Crystal, Case, Theory, Remark, Total energy with respect to the polar structure [meV per 4-atom cell]
"SnGeSeTe in SnS-type monolayer form, Ge and Se up, Sn and Te down", "diagonally polarized form, fully relaxed", r2SCAN, "not checked against measurements; the gap closes away from the polar form, so it's sensitive to the k-mesh", 83.28